Calculated properties

C2H2 precursor or reactant on an unpassivated cubic TaN (100) surface, distorted, intact molecule, surface coverage 0.65 nm^-2 by r2SCAN+rVV10 (remark: the thin slab distorts; the surface is metastable, as it has a lower form; a bond of the surface opens) -> shortest interfacial C-Ta bond, adsorbate C to substrate Ta 2.15 Å, shortest interfacial C-N bond, adsorbate C to substrate N 1.39 Å, largest change in C–C bond distance upon adsorption 0.236 Å, largest C-H bond length change upon adsorption 0.036 Å